Computed values

When perovskite CaPdH3 [Pm-3m] is calculated with r²SCAN, the Ca-site V_zz is 0.00 ×10²¹ V/m², the Pd-site V_zz is 0.00 ×10²¹ V/m², the H-site V_zz is 0.46 ×10²¹ V/m², the asymmetry parameter η of the H EFG tensor is 0.00, the unsigned quadrupole coupling constant (QCC) of H is 0.032 MHz and the max. NQR freq. (H) is 0.024 MHz.
When Ruddlesden–Popper Ca3Mn2O7 [Cmc21] is calculated with r2SCAN+U, the elastic tensor component C44 is 116 GPa, the elastic tensor component C55 is 95.9 GPa and the elastic tensor component C66 is 95.0 GPa.
When ordered AgIn0.5Al0.5 [P4/mmm] is calculated with r²SCAN, the number of electrons in occupied 4d states per Ag atom is 9.8, the E_F-referenced center of mass of the occupied Ag 4d partial DOS is -5.50 eV, the number of electrons in occupied 5s states per In atom is 1.2, the E_F-referenced center of mass of the occupied In 5s partial DOS is -5.45 eV, the number of electrons in occupied 5p states per In atom is 2.2 and the E_F-referenced center of mass of the occupied In 5p partial DOS is -3.61 eV.
When Li6TeS2 [I4/mmm] is calculated with r²SCAN, the number of electrons in occupied 5s states per Te atom is 1.7, the Te 5s-band center vs. VBM (occupied states) is -9.99 eV, the number of electrons in occupied 5p states per Te atom is 5.4, the Te 5p-band center vs. VBM (occupied states) is -1.47 eV, the number of electrons in occupied 3p states per S atom is 5.4 and the S 3p-band center vs. VBM (occupied states) is -2.26 eV.
When RbTlNpF6 [P-31c] is calculated with r2SCAN shifted to the HSE06 gap, the RI (long-wavelength limit) is 1.53, the high-frequency dielectric constant ε_∞ is 2.36, the refractive index at 589 nm is 1.55, the birefringence Δn at long wavelengths is 0.015, the optical anisotropy Δn (589 nm) is 0.014 and the Abbe value is 57.
We ran r²SCAN on Y6IrO12 [R-3] and found that its maximum local spin magnetic moment μ_spin within a sphere is 1.22 Bohr magnetons.
When Sr3Si4P6 [P21/m] is calculated with r²SCAN, the hole effective mass along b is 0.47 m0, the effective mass of holes in a direction inclined at 6° to [10−1] is 0.93 m0 and the effective mass of holes in a direction inclined at 17° to [101] is 1.8 m0.
We ran r²SCAN on AgAlSnS4 [Imma] and found that its Ag-site V_zz is -3.47 ×10²¹ V/m², its asymmetry parameter η of the Ag EFG tensor is 0.80, its Al-site V_zz is -0.44 ×10²¹ V/m², its asymmetry parameter η of the Al EFG tensor is 0.82, its unsigned quadrupole coupling constant (QCC) of Al is 1.56 MHz and its max. NQR freq. (Al) is 0.424 MHz.
We ran r²SCAN on HfNb6Mo2 [C2/m] and found that its number of electrons in occupied 5d states per Hf atom is 2.9, its E_F-referenced center of mass of the occupied Hf 5d partial DOS is -1.76 eV, its number of electrons in occupied 4d states per Nb atom is 4.2, its E_F-referenced center of mass of the occupied Nb 4d partial DOS is -1.80 eV, its number of electrons in occupied 4d states per Mo atom is 5.3 and its E_F-referenced center of mass of the occupied Mo 4d partial DOS is -1.85 eV.
We ran r²SCAN on TaNiGa [F-43m] and found that its elastic tensor component C11 is 306 GPa, its elastic tensor component C12 is 121 GPa and its elastic tensor component C44 is 108 GPa.
We ran HSE06 on CrTiS3 [R-3] and found that its calculated energy gap is 0.66 eV.
We ran r²SCAN on Mo4BeB3 [Pmm2] and found that its Be-site V_zz is 0.04 ×10²¹ V/m², its asymmetry parameter η of the Be EFG tensor is 0.34, its unsigned quadrupole coupling constant (QCC) of Be is 0.054 MHz and its max. NQR freq. (Be) is 0.028 MHz.